Relaxed structures from a DFT study of interstitial C near the interface of Al2O3 on 4H-SiC(0001)

They can include metastable forms and reference structures, such as a clean host or a free molecule. Learned potentials proposed many of the starting structures, and made any amorphous part.

A periodic cell (Al50C76H4O81Si75), relaxed in r2SCAN:
286
Lattice="11.0974 0 0 -0.4268 11.0892 0 0.2194 0.2714 24.2736" pbc="T T T"
C 8.161 0.797 0.122
C 10.311 3.081 0.226
C 7.298 3.748 0.209
C 4.265 4.44 0.172
C 6.465 6.658 0.223
C 0.422 8.21 0.201
C 5.566 9.629 0.18
C 0.043 0.095 0.291
C 5.157 1.522 0.311
C 3.417 7.516 0.284
C 8.659 8.916 0.266
C 2.573 10.478 0.28
C 2.196 2.338 0.373
C 1.278 5.237 0.376
C 9.444 5.983 0.422
Si 6.466 0.269 0.798
Si 8.59 2.524 0.787
Si 5.591 3.276 0.838
Si 4.723 6.193 0.765
Si 6.873 8.404 0.789
Si 0.442 1.844 0.884
Si 7.715 5.454 0.896
Si 1.687 7.021 0.861
Si 3.906 9.213 0.903
Si 0.857 9.901 0.877
Si 8.985 10.687 0.852
Si 3.474 1.077 0.976
Si 2.622 4.06 0.997
Si 10.689 4.746 1.049
Si 9.899 7.704 0.984
C 6.452 0.314 2.718
C 8.585 2.539 2.719
C 5.586 3.288 2.743
C 4.719 6.242 2.704
C 6.889 8.454 2.71
C 9.009 10.685 2.75
C 3.456 1.076 2.82
C 0.476 1.821 2.776
C 2.602 4.042 2.843
C 7.716 5.488 2.783
C 1.734 6.984 2.77
C 9.866 7.722 2.838
C 3.873 9.222 2.775
C 0.898 9.941 2.769
C 10.702 4.759 2.879
Si 1.74 0.576 3.412
Si 9.853 1.322 3.386
Si 6.876 2.05 3.354
Si 3.897 2.808 3.428
Si 8.98 4.255 3.426
Si 6.002 5.017 3.381
Si 3.031 5.779 3.41
Si 8.144 7.223 3.4
Si 5.168 7.968 3.354
Si 2.168 8.71 3.405
Si 10.284 9.459 3.412
Si 7.301 10.181 3.368
Si 4.327 10.931 3.405
Si 0.895 3.531 3.456
Si 0.045 6.497 3.456
C 1.743 0.584 5.3
C 9.854 1.333 5.284
C 6.868 2.068 5.259
C 3.886 2.81 5.31
C 0.897 3.54 5.331
C 8.992 4.281 5.311
C 6.005 5.032 5.28
C 3.03 5.777 5.303
C 0.043 6.502 5.331
C 8.143 7.242 5.293
C 5.16 7.983 5.266
C 2.169 8.718 5.298
C 10.285 9.467 5.3
C 7.296 10.195 5.269
C 4.311 10.94 5.29
Si 6.447 0.346 5.892
Si 3.453 1.08 5.919
Si 0.464 1.813 5.93
Si 8.566 2.559 5.913
Si 5.598 3.308 5.908
Si 2.607 4.049 5.931
Si 10.706 4.774 5.94
Si 7.712 5.522 5.919
Si 4.737 6.267 5.919
Si 1.748 6.998 5.942
Si 9.852 7.74 5.923
Si 6.863 8.476 5.906
Si 3.877 9.216 5.912
Si 0.894 9.951 5.931
Si 9.001 10.697 5.907
C 6.439 0.362 7.77
C 3.448 1.093 7.8
C 0.466 1.818 7.809
C 8.565 2.572 7.798
C 5.601 3.325 7.792
C 2.606 4.058 7.811
C 10.707 4.781 7.821
C 7.721 5.539 7.806
C 4.738 6.278 7.812
C 1.743 6.998 7.825
C 9.851 7.748 7.803
C 6.856 8.491 7.799
C 3.865 9.23 7.806
C 0.894 9.95 7.819
C 9.001 10.706 7.792
Si 8.142 0.846 8.41
Si 5.159 1.601 8.403
Si 2.176 2.334 8.432
Si 10.276 3.048 8.429
Si 7.303 3.825 8.445
Si 4.316 4.549 8.434
Si 9.428 6.026 8.443
Si 3.448 7.503 8.446
Si 8.569 8.984 8.417
Si 5.572 9.738 8.407
Si 10.715 11.179 8.442
Si 1.317 5.273 8.461
Si 6.445 6.765 8.453
Si 0.459 8.226 8.455
Si 2.587 10.472 8.466
C 8.136 0.848 10.298
C 5.159 1.633 10.267
C 2.179 2.356 10.312
C 10.269 3.037 10.307
C 4.322 4.553 10.329
C 9.441 6.036 10.319
C 3.436 7.511 10.338
C 8.573 8.997 10.306
C 5.553 9.773 10.291
C 10.719 11.166 10.337
C 7.32 3.851 10.358
C 1.313 5.263 10.368
C 6.454 6.778 10.368
C 0.454 8.212 10.352
C 2.575 10.498 10.39
Si 6.415 0.424 10.883
Si 0.483 1.822 10.896
Si 8.564 2.562 10.897
Si 5.62 3.334 10.917
Si 4.732 6.283 10.946
Si 6.847 8.548 10.874
Si 3.85 9.245 10.921
Si 8.995 10.715 10.911
Si 3.464 1.172 10.989
Si 2.615 4.062 10.951
Si 10.681 4.762 10.959
Si 7.774 5.58 11.038
Si 1.733 6.977 10.974
Si 9.831 7.746 10.951
Si 0.882 9.918 11.003
H 0.534 1.776 12.366
H 4.7 6.259 12.434
O 6.322 0.545 12.547
O 10.546 4.649 12.544
O 3.538 1.451 12.581
O 8.471 2.476 12.56
O 5.665 3.265 12.579
O 2.792 4.104 12.621
O 1.794 6.913 12.627
O 9.658 7.858 12.613
O 3.872 9.274 12.565
O 0.812 9.632 12.646
O 9.023 10.706 12.552
O 7.97 5.702 12.668
C 6.432 8.782 12.746
Al 5.183 10.206 13.332
Al 4.093 2.9 13.512
O 6.587 7.854 13.571
Al 6.902 2.298 13.727
Al 9.408 3.934 13.689
Al 8.286 7.162 13.743
Al 10.166 9.331 13.736
Al 9.601 0.934 13.81
Al 1.867 8.357 13.793
Al 2.575 5.334 13.983
O 10.4 2.488 14.139
O 10.509 10.996 14.436
O 7.985 0.936 14.625
O 5.235 2.003 14.647
O 7.787 3.667 14.612
O 3.972 4.354 14.74
O 8.697 8.807 14.655
O 2.572 9.852 14.661
O 2.828 6.973 14.766
O 0.335 8.486 14.817
Al 1.149 10.981 14.881
O 2.061 1.58 15
O 1.304 4.45 15.001
Al 0.745 2.71 15.118
O 9.826 5.041 15.098
O 5.255 10.311 15.126
O 7.841 6.654 15.417
Al 8.011 4.954 15.821
Al 6.719 11.147 15.86
Al 0.18 5.387 16.026
Al 3.792 9.527 15.995
Al 4.706 1.353 16.177
Al 8.172 8.312 16.286
Al 4.487 4.333 16.422
Al 2.868 7.08 16.528
O 0.587 10.549 16.615
O 10.938 2.291 16.66
O 1.005 6.775 16.727
Al 0.377 8.508 16.662
O 6.285 4.298 16.78
O 4.558 7.931 16.782
O 6.357 1.297 16.915
O 2.329 8.773 16.935
O 7.415 9.969 16.948
O 3.476 11.048 16.925
O 4.059 2.727 17.134
O 9.71 8.382 17.21
O 3.305 5.465 17.295
O 8.948 4.976 17.397
Al 0.248 0.83 17.545
Al 6.836 2.844 17.728
O 0.391 4.58 17.661
Al 10.051 3.485 17.788
O 7.291 7.406 17.76
Al 1.955 10.383 17.828
O 8.527 2.526 18.073
Al 5.618 7.73 18.198
O 1.864 1.039 18.329
Al 1.898 5.133 18.42
Al 8.657 6.429 18.38
Al 3.273 2.077 18.574
O 9.685 11.161 18.578
O 0.577 9.011 18.65
Al 7.119 10.249 18.721
O 5.534 9.43 18.887
Al 9.906 9.026 19.02
O 2.389 3.511 19.224
O 10.604 2.585 19.289
O 2.701 9.983 19.347
Al 9.152 1.399 19.412
O 6.16 3.411 19.372
O 4.599 1.154 19.47
O 5.343 6.415 19.51
O 9.828 7.189 19.453
O 7.363 0.757 19.567
O 1.71 6.404 19.688
O 8.19 9.254 19.651
Al 4.314 10.438 19.671
O 8.115 5.485 19.792
Al 1.797 8.392 19.829
Al 6.461 5.077 19.944
Al 1.004 2.823 20.124
Al 5.897 2.013 20.476
O 3.392 8.116 20.606
Al 9.427 6.255 20.946
O 1.516 1.339 21.024
O 10.212 9.658 20.978
Al 4.429 6.867 21.05
O 9.606 1.107 21.212
O 0.682 4.167 21.197
Al 1.508 5.799 21.43
Al 8.512 9.159 21.44
O 4.518 10.316 21.435
O 1.377 9.071 21.517
Al 10.73 11.324 21.491
O 4.416 2.536 21.607
O 3.423 5.458 21.605
O 11.026 6.826 21.748
O 7.197 2.314 21.798
O 6.428 5.119 21.788
O 8.291 7.369 21.75
O 5.731 7.858 21.843
O 9.249 4.666 22.024
Al 3.029 9.328 22.035
O 7.26 10.334 21.985
Al 2.967 1.433 22.124
Al 8.25 0.919 22.388
Al 7.652 3.937 22.518
Al -0.005 8.513 22.517
Al 5.742 9.574 22.493
Al 3.939 4.056 22.616
Al 6.873 6.762 22.573
Al 10.847 4.194 22.739
O 2.756 10.958 23.029
O 0.404 0.391 23.141
O 3.536 8.057 23.13
O 9.363 9.16 23.131
O 2.595 2.818 23.169
O 1.232 5.249 23.223
H 5.351 1.784 23.491
H 9.718 6.302 23.609

A periodic cell (Al50C76H4O81Si75, charge -1, net moment 1 μB), relaxed in r2SCAN:
286
Lattice="11.0974 0 0 -0.4268 11.0892 0 0.2194 0.2714 24.2736" pbc="T T T"
C 8.162 0.781 0.118
C 10.311 3.061 0.203
C 7.301 3.737 0.212
C 4.268 4.425 0.171
C 6.47 6.646 0.215
C 0.418 8.19 0.207
C 8.661 8.899 0.234
C 5.565 9.616 0.176
C 0.04 0.068 0.291
C 5.16 1.502 0.315
C 3.404 7.5 0.279
C 2.571 10.462 0.287
C 2.2 2.319 0.367
C 1.274 5.218 0.358
C 9.442 5.966 0.419
Si 6.471 0.25 0.798
Si 8.59 2.504 0.78
Si 5.595 3.256 0.835
Si 4.722 6.177 0.755
Si 6.877 8.389 0.778
Si 8.981 10.663 0.844
Si 0.444 1.821 0.869
Si 7.713 5.437 0.895
Si 1.682 6.997 0.863
Si 3.905 9.192 0.899
Si 0.857 9.879 0.883
Si 3.476 1.056 0.98
Si 2.622 4.038 0.988
Si 10.687 4.721 1.033
Si 9.893 7.686 0.978
C 6.455 0.278 2.721
C 8.587 2.503 2.718
C 5.589 3.251 2.745
C 4.721 6.208 2.7
C 6.892 8.421 2.706
C 9.008 10.646 2.748
C 3.459 1.04 2.824
C 0.478 1.783 2.768
C 2.603 4.007 2.837
C 7.718 5.455 2.783
C 1.733 6.946 2.771
C 9.865 7.687 2.835
C 3.876 9.185 2.775
C 0.901 9.904 2.775
C 10.704 4.721 2.868
Si 1.743 0.538 3.413
Si 9.856 1.282 3.385
Si 6.879 2.009 3.36
Si 3.899 2.771 3.429
Si 8.983 4.216 3.422
Si 6.004 4.978 3.382
Si 3.032 5.74 3.409
Si 8.145 7.186 3.401
Si 5.173 7.929 3.354
Si 2.173 8.67 3.408
Si 10.286 9.42 3.413
Si 7.302 10.143 3.372
Si 4.331 10.891 3.41
Si 0.896 3.492 3.45
Si 0.044 6.458 3.454
C 1.749 0.533 5.302
C 9.861 1.278 5.287
C 6.872 2.008 5.27
C 3.891 2.757 5.312
C 0.901 3.489 5.327
C 8.998 4.224 5.307
C 6.009 4.976 5.282
C 3.032 5.722 5.303
C 0.046 6.451 5.332
C 8.148 7.189 5.295
C 5.167 7.928 5.268
C 2.179 8.665 5.301
C 10.291 9.415 5.3
C 7.3 10.14 5.274
C 4.316 10.886 5.298
Si 6.45 0.282 5.916
Si 3.459 1.026 5.926
Si 0.471 1.763 5.933
Si 8.572 2.501 5.919
Si 5.604 3.249 5.917
Si 2.611 3.991 5.935
Si 10.71 4.721 5.943
Si 7.721 5.462 5.919
Si 4.739 6.208 5.921
Si 1.754 6.944 5.945
Si 9.855 7.689 5.929
Si 6.87 8.419 5.917
Si 3.888 9.158 5.923
Si 0.902 9.895 5.932
Si 9.005 10.639 5.913
C 6.443 0.273 7.803
C 3.458 1.024 7.807
C 0.478 1.759 7.814
C 8.572 2.501 7.803
C 5.607 3.249 7.802
C 2.613 3.984 7.818
C 10.715 4.718 7.825
C 7.734 5.46 7.799
C 4.739 6.203 7.808
C 1.753 6.933 7.83
C 9.857 7.689 7.808
C 6.868 8.411 7.805
C 3.88 9.156 7.817
C 0.907 9.883 7.816
C 9.007 10.633 7.794
Si 8.151 0.77 8.425
Si 5.168 1.523 8.427
Si 10.281 2.984 8.438
Si 4.324 4.474 8.445
Si 9.435 5.969 8.446
Si 6.454 6.677 8.444
Si 8.57 8.913 8.45
Si 10.723 11.114 8.429
Si 2.189 2.26 8.452
Si 7.309 3.749 8.454
Si 1.33 5.205 8.461
Si 3.46 7.432 8.463
Si 0.465 8.157 8.461
Si 5.588 9.629 8.463
Si 2.607 10.396 8.465
C 8.145 0.766 10.301
C 5.16 1.54 10.296
C 10.273 2.973 10.319
C 4.326 4.463 10.338
C 9.452 5.985 10.319
C 6.462 6.653 10.316
C 8.561 8.92 10.342
C 10.73 11.101 10.301
C 2.196 2.268 10.359
C 7.32 3.758 10.369
C 1.334 5.188 10.36
C 3.448 7.423 10.36
C 0.468 8.141 10.361
C 5.573 9.609 10.363
C 2.601 10.41 10.377
Si 6.418 0.289 10.912
Si 0.476 1.744 10.901
Si 8.56 2.476 10.912
Si 10.7 4.714 10.94
Si 4.76 6.192 10.945
Si 9.006 10.649 10.911
Si 3.482 1.059 10.987
Si 5.619 3.242 10.951
Si 2.627 3.988 10.972
Si 7.785 5.491 11.019
Si 1.745 6.898 10.98
Si 9.841 7.705 10.991
Si 6.854 8.366 10.996
Si 3.857 9.145 10.996
Si 0.891 9.866 10.962
H 0.512 1.69 12.374
H 4.733 6.163 12.435
O 10.617 4.693 12.522
O 9.194 10.777 12.533
O 8.474 2.427 12.572
O 5.608 3.178 12.614
O 2.783 4.024 12.649
O 1.807 6.849 12.641
O 6.849 8.012 12.562
O 3.63 9.197 12.648
O 0.83 9.656 12.603
C 6.223 0.179 12.725
O 3.58 1.185 12.669
O 8.047 5.595 12.66
O 9.686 7.897 12.667
O 6.688 10.372 13.183
Al 8.104 7.308 13.517
Al 4.058 10.81 13.545
Al 4.05 2.917 13.637
Al 9.36 4.144 13.639
Al 1.943 8.477 13.692
Al 10.146 9.498 13.698
Al 9.612 1.124 13.759
Al 6.927 2.318 13.87
Al 2.559 5.446 13.942
O 10.378 2.685 14.106
O 10.509 11.163 14.434
O 7.777 3.772 14.606
O 8.48 9.129 14.621
O 2.626 10.177 14.638
O 8.073 1.042 14.708
O 3.956 4.444 14.737
O 2.847 7.117 14.74
O 5.24 2.076 14.765
O 0.369 8.699 14.784
O 2.053 1.784 14.874
Al 1.1 11.187 14.936
O 1.279 4.614 14.982
O 9.786 5.249 15.037
Al 7.023 10.47 14.952
Al 0.719 2.886 15.061
O 7.717 6.823 15.221
O 5.071 10.536 15.225
Al 7.975 5.113 15.763
Al 0.13 5.524 16.009
Al 3.81 9.635 16.146
Al 5.044 1.205 16.299
Al 8.125 8.352 16.25
Al 4.502 4.343 16.414
Al 2.847 7.163 16.503
O 10.949 2.439 16.614
Al 0.368 8.626 16.613
O 0.586 10.748 16.637
O 0.98 6.904 16.674
O 7.25 9.904 16.708
O 6.312 4.396 16.78
O 4.519 8.011 16.837
O 2.29 8.899 16.867
O 4.166 2.729 17.114
O 9.691 8.478 17.112
O 3.469 11.139 17.102
O 6.477 1.311 17.269
O 8.978 5.121 17.316
O 3.291 5.524 17.259
Al 0.227 1.03 17.603
O 0.39 4.704 17.657
O 7.281 7.397 17.697
Al 6.863 2.948 17.779
Al 10.075 3.597 17.778
Al 1.898 10.476 17.881
O 8.561 2.741 18.219
Al 5.651 7.85 18.205
O 1.851 1.141 18.408
Al 1.931 5.159 18.41
Al 8.657 6.504 18.365
Al 6.994 10.553 18.413
Al 3.344 2.103 18.515
O 9.613 11.252 18.493
O 0.531 9.117 18.606
O 5.501 9.572 18.819
Al 9.817 9.207 18.917
O 10.727 2.543 19.188
O 2.451 3.557 19.192
Al 9.152 1.487 19.437
O 6.144 3.513 19.408
O 9.766 7.347 19.43
O 2.657 10.001 19.38
O 4.581 1.205 19.54
O 5.365 6.524 19.531
O 8.068 9.451 19.46
O 7.375 0.889 19.657
O 1.673 6.431 19.667
Al 4.273 10.501 19.665
O 8.148 5.527 19.762
Al 1.71 8.443 19.834
Al 6.476 5.165 19.948
Al 1.092 2.804 20.082
Al 5.963 2.054 20.451
O 3.288 8.111 20.644
Al 9.417 6.343 20.912
O 10.122 9.762 20.87
O 1.544 1.352 21.061
Al 4.396 6.912 21.056
O 9.646 1.214 21.225
O 0.692 4.154 21.158
Al 8.435 9.24 21.26
Al 1.503 5.805 21.402
O 4.473 10.313 21.432
Al 11.167 0.261 21.485
O 1.292 9.161 21.523
O 4.457 2.565 21.64
O 3.421 5.469 21.596
O 11.017 6.863 21.715
O 8.229 7.455 21.651
O 7.217 2.376 21.828
O 6.455 5.187 21.789
O 5.681 7.903 21.873
O 9.254 4.727 22.015
Al 2.975 9.337 22.039
O 7.246 10.386 21.965
Al 3.027 1.442 22.113
Al 8.26 0.964 22.369
Al 7.66 3.99 22.518
Al -0.044 8.526 22.541
Al 5.73 9.626 22.478
Al 3.944 4.064 22.608
Al 6.869 6.825 22.556
Al 10.845 4.18 22.7
O 2.75 10.965 23.045
O 0.368 0.307 23.144
O 3.461 8.041 23.131
O 9.346 9.137 23.086
O 2.601 2.814 23.168
O 1.212 5.253 23.199
H 5.358 1.769 23.495
H 9.713 6.278 23.605

A periodic cell (Al50C76H4O81Si75, charge -2), relaxed in r2SCAN:
286
Lattice="11.0974 0 0 -0.4268 11.0892 0 0.2194 0.2714 24.2736" pbc="T T T"
C 8.156 0.793 0.116
C 10.307 3.074 0.204
C 7.295 3.752 0.213
C 4.261 4.438 0.172
C 6.462 6.659 0.215
C 0.41 8.203 0.207
C 8.654 8.912 0.236
C 5.558 9.628 0.177
C 0.035 0.083 0.29
C 5.154 1.516 0.316
C 3.398 7.515 0.285
C 2.566 10.475 0.285
C 2.195 2.332 0.366
C 1.269 5.232 0.362
C 9.435 5.981 0.422
Si 6.464 0.264 0.798
Si 8.585 2.518 0.781
Si 5.588 3.271 0.837
Si 4.715 6.191 0.758
Si 6.869 8.403 0.782
Si 8.974 10.677 0.845
Si 0.438 1.834 0.872
Si 7.706 5.452 0.899
Si 1.674 7.012 0.867
Si 3.897 9.207 0.903
Si 0.849 9.892 0.883
Si 3.469 1.071 0.98
Si 2.615 4.053 0.991
Si 10.68 4.736 1.035
Si 9.885 7.702 0.981
C 6.445 0.295 2.72
C 8.577 2.521 2.717
C 5.578 3.27 2.744
C 4.71 6.226 2.7
C 6.88 8.438 2.708
C 8.997 10.663 2.748
C 3.448 1.058 2.822
C 0.467 1.8 2.769
C 2.592 4.024 2.838
C 7.706 5.473 2.785
C 1.721 6.964 2.774
C 9.852 7.705 2.837
C 3.865 9.203 2.776
C 0.889 9.921 2.774
C 10.692 4.739 2.87
Si 1.731 0.555 3.415
Si 9.843 1.299 3.388
Si 6.868 2.028 3.359
Si 3.888 2.789 3.432
Si 8.97 4.235 3.428
Si 5.992 4.997 3.387
Si 3.021 5.758 3.414
Si 8.132 7.204 3.409
Si 5.16 7.947 3.36
Si 2.16 8.688 3.412
Si 10.273 9.438 3.417
Si 7.291 10.159 3.376
Si 4.319 10.91 3.411
Si 0.884 3.51 3.454
Si 0.031 6.476 3.459
C 1.733 0.553 5.301
C 9.844 1.297 5.288
C 6.858 2.031 5.263
C 3.876 2.779 5.31
C 0.884 3.509 5.328
C 8.98 4.247 5.314
C 5.994 4.999 5.282
C 3.019 5.743 5.305
C 0.027 6.471 5.332
C 8.129 7.211 5.301
C 5.15 7.948 5.269
C 2.161 8.685 5.301
C 10.272 9.436 5.304
C 7.284 10.159 5.276
C 4.301 10.907 5.293
Si 6.435 0.307 5.91
Si 3.444 1.048 5.926
Si 0.454 1.782 5.936
Si 8.555 2.522 5.923
Si 5.588 3.273 5.919
Si 2.595 4.014 5.942
Si 10.693 4.742 5.95
Si 7.698 5.488 5.936
Si 4.726 6.23 5.938
Si 9.837 7.709 5.937
Si 6.848 8.438 5.93
Si 3.871 9.179 5.926
Si 0.884 9.915 5.936
Si 8.985 10.66 5.922
Si 1.737 6.962 5.951
C 6.424 0.308 7.787
C 3.439 1.049 7.8
C 0.457 1.776 7.812
C 8.553 2.522 7.805
C 5.591 3.277 7.793
C 2.592 4.009 7.815
C 10.693 4.74 7.827
C 7.704 5.493 7.816
C 4.723 6.227 7.818
C 1.73 6.952 7.826
C 9.834 7.71 7.813
C 6.838 8.438 7.817
C 3.859 9.181 7.811
C 0.884 9.905 7.817
C 8.982 10.656 7.806
Si 8.121 0.795 8.433
Si 5.149 1.554 8.42
Si 10.263 3.005 8.436
Si 5.562 9.675 8.447
Si 10.7 11.133 8.439
Si 2.172 2.284 8.451
Si 7.288 3.777 8.455
Si 4.306 4.501 8.466
Si 1.313 5.227 8.47
Si 9.411 5.988 8.457
Si 6.417 6.71 8.508
Si 3.44 7.446 8.475
Si 0.447 8.178 8.465
Si 8.54 8.929 8.458
Si 2.583 10.423 8.466
C 8.106 0.787 10.325
C 5.149 1.564 10.276
C 2.17 2.283 10.341
C 10.256 2.989 10.309
C 4.305 4.468 10.328
C 9.43 5.998 10.328
C 3.412 7.447 10.337
C 8.527 8.936 10.348
C 5.532 9.688 10.336
C 10.701 11.114 10.318
C 7.306 3.787 10.36
C 1.316 5.207 10.37
C 6.421 6.699 10.396
C 0.436 8.165 10.357
C 2.57 10.444 10.374
Si 6.375 0.33 10.927
Si 0.463 1.763 10.892
Si 8.546 2.508 10.903
Si 5.599 3.273 10.934
Si 10.683 4.727 10.944
Si 3.819 9.154 10.92
Si 8.977 10.655 10.908
Si 3.47 1.098 11.01
Si 2.623 3.993 10.969
Si 7.746 5.523 11.027
Si 1.732 6.929 10.98
Si 9.818 7.716 10.983
Si 6.789 8.443 11.006
Si 0.878 9.878 10.974
Si 4.673 6.182 11.211
H 0.488 1.701 12.363
O 10.581 4.656 12.526
O 9.082 10.701 12.544
O 6.2 0.42 12.562
O 3.611 1.281 12.636
O 8.486 2.435 12.566
O 5.667 3.174 12.591
O 2.768 3.974 12.638
O 1.764 6.891 12.639
O 3.721 9.198 12.57
O 0.836 9.643 12.619
O 8.003 5.616 12.664
O 9.692 7.871 12.665
H 5.806 7.453 12.893
C 6.609 8.211 12.852
Al 4.714 10.37 13.478
Al 4.102 2.837 13.584
Al 8.154 7.232 13.553
Al 9.643 1.026 13.741
Al 9.407 4.024 13.667
Al 1.952 8.424 13.731
O 6.176 9.266 13.749
Al 10.191 9.421 13.708
Al 6.944 2.286 13.807
Al 2.703 5.417 13.866
O 10.414 2.577 14.112
O 10.569 11.094 14.382
O 8.023 0.85 14.535
O 7.836 3.688 14.624
O 5.347 2.075 14.742
O 4.017 4.375 14.71
O 2.894 7.064 14.731
O 8.596 9.115 14.685
O 2.654 9.972 14.658
O 0.372 8.597 14.793
O 2.089 1.693 14.909
O 1.36 4.551 14.939
Al 1.188 11.09 14.872
Al 0.781 2.825 15.044
Al 7.091 10.287 14.961
O 9.851 5.115 15.076
O 7.851 6.759 15.278
O 5.083 10.642 15.263
Al 8.044 5.032 15.789
Al 0.232 5.454 15.968
Al 3.787 9.623 16.116
Al 5.084 1.153 16.24
Al 8.188 8.291 16.283
Al 4.554 4.289 16.378
Al 2.905 7.122 16.49
O 10.98 2.395 16.608
Al 0.408 8.568 16.622
O 0.621 10.662 16.598
O 1.035 6.846 16.674
O 7.27 9.835 16.721
O 6.361 4.337 16.772
O 4.57 8.012 16.796
O 2.324 8.833 16.938
O 4.223 2.682 17.095
O 9.736 8.436 17.145
O 3.469 11.116 17.098
O 3.352 5.487 17.25
O 6.496 1.214 17.297
O 9.009 5.078 17.357
Al 0.261 0.948 17.516
O 0.444 4.651 17.625
O 7.312 7.365 17.718
Al 6.875 2.883 17.774
Al 10.107 3.566 17.765
Al 1.915 10.437 17.882
O 8.583 2.675 18.148
Al 5.682 7.859 18.181
O 1.846 1.11 18.376
Al 1.968 5.138 18.385
Al 8.688 6.47 18.381
Al 6.965 10.599 18.375
Al 3.354 2.06 18.472
O 9.663 11.252 18.488
O 0.542 9.104 18.627
O 5.507 9.572 18.816
Al 9.828 9.197 18.92
O 10.696 2.601 19.238
O 2.472 3.524 19.169
Al 9.183 1.485 19.424
O 6.169 3.5 19.399
O 8.077 9.483 19.446
O 2.66 10.006 19.404
O 4.59 1.199 19.539
O 5.381 6.522 19.518
O 9.768 7.341 19.451
O 7.388 0.907 19.671
O 1.692 6.407 19.655
Al 4.28 10.498 19.663
O 8.164 5.512 19.784
Al 1.721 8.434 19.835
Al 6.488 5.156 19.935
Al 1.101 2.806 20.068
Al 5.971 2.053 20.452
O 3.289 8.099 20.652
Al 9.422 6.342 20.928
O 10.128 9.747 20.885
O 1.55 1.349 21.048
Al 4.411 6.905 21.035
O 9.65 1.194 21.222
O 0.726 4.15 21.169
Al 8.427 9.248 21.243
Al 1.518 5.803 21.395
O 4.476 10.309 21.432
Al 11.175 0.257 21.482
O 1.296 9.161 21.527
O 4.462 2.567 21.641
O 3.434 5.469 21.591
O 11.028 6.863 21.717
O 8.23 7.461 21.654
O 7.221 2.383 21.835
O 6.458 5.188 21.784
O 5.68 7.902 21.868
O 9.266 4.729 22.027
Al 2.978 9.341 22.037
O 7.24 10.385 21.967
Al 3.026 1.448 22.105
Al 8.261 0.964 22.361
Al 7.666 3.996 22.52
Al -0.052 8.535 22.533
Al 5.726 9.623 22.482
Al 3.947 4.067 22.609
Al 6.867 6.827 22.555
Al 10.862 4.183 22.699
O 2.752 10.973 23.042
O 0.373 0.329 23.142
O 3.464 8.06 23.14
O 9.34 9.148 23.091
O 2.602 2.818 23.166
O 1.22 5.262 23.203
H 5.352 1.784 23.496
H 9.707 6.29 23.608
